Computed values

PBEsol on r²SCAN+rVV10 geometries gives an unsupported (111) nanosheet comprising 6 cationic layers of m-HfO2 (P21/c) (bare, defects per 49 Å²: 2 Y on Hf and 1 V_O, dopant position: middle layers) (remark: not checked against measurements) a solution energy (taking up bixbyite Y2O3 and giving off monoclinic HfO2) of 0.700 eV per Y and a magnitude of the change on doping in the vacuum-level step of 0.22 eV.